## bare Ru(0001), surface Ru atom (bonded to 9 Ru, and to Cl of the adsorbate; level with the adsorbate-free surface's top heavy atom; one of 3 alike) beside reacted AlMe2Cl (split into CH3Al (on Ru), CH3 (on Ru) and Cl (on Ru)), coverage 0.99 per nm²
RPBE ΔSCF on r2SCAN+rVV10 geometries results
remark: its lab check passed, but had no case like this; other products may be lower
Ru 3d5/2 BE (vs. EF, one-point calibration to experiment): 279.76 eV
XPS chemical shift of Ru 3d5/2 from the substrate component: -0.23 eV

## SnS2/CuInP2Se6 heterostructure (monolayer on polar monolayer), √3×√3 on 1×1 cells, rotated by 30°, the polar layer strained to fit, the polar layer's dipole towards SnS2, which lies on its side with the Cu
HSE06-D3(BJ) on r2SCAN+rVV10 geometries results
remark: not checked against measurements
ΔV (vacuum above minus vacuum below): 0.264 V